Computed values

## U2Ti in P6/mmm
PBEsol+SOC results
highest phonon energy: 36 meV

## NiIr2 in Immm
PBEsol+SOC results
highest phonon energy: 31 meV

## Nb3Si2 in P4/mbm
r2SCAN results
highest phonon energy: 58 meV

## CuGeAsTe in R3m
r2SCAN results
highest phonon energy: 30 meV

## V4AuGaC2 in P-6m2
r2SCAN results
highest phonon energy: 89 meV

## L12 TaRh3
PBEsol+SOC results
highest phonon energy: 33 meV

## Hf4BiAsP2 in P-6m2
r2SCAN results
highest phonon energy: 49 meV

## Y3Co3Si7 in Amm2
r2SCAN results
highest phonon energy: 54 meV

## Hf2ZrN in Cmmm
r2SCAN results
highest phonon energy: 76 meV

## Sc3Si5 in P-62m
r2SCAN results
highest phonon energy: 53 meV

## LaMg2Ni in Cmcm
r2SCAN results
highest phonon energy: 33 meV

## MgPd6Bi in P4/mmm
r2SCAN results
highest phonon energy: 30 meV

## Cu5Si in P-62m
r2SCAN results
highest phonon energy: 37 meV

## MnP-type ZrTe
r2SCAN results
highest phonon energy: 28 meV

## Zr4Al3 in P6/mmm
r2SCAN results
highest phonon energy: 48 meV

## ScZrN2 in R-3m
r2SCAN results
highest phonon energy: 75 meV

## Sc2PdCuGa4 in Amm2
r2SCAN results
highest phonon energy: 33 meV

## YPt5Sb in P4/mmm
PBEsol+SOC results
highest phonon energy: 28 meV

## CuAl in P21/m
r2SCAN results
highest phonon energy: 49 meV

## CaZn2AlSi in Imm2
r2SCAN results
highest phonon energy: 46 meV

## SrNiIn4 in Cmcm
r2SCAN results
highest phonon energy: 26 meV

## Ti2Ta2In in I4/mmm
r2SCAN results
highest phonon energy: 31 meV

## CsCl-type ZrRu
r2SCAN results
highest phonon energy: 35 meV

## B19 MoIr in Pmma
r2SCAN results
highest phonon energy: 33 meV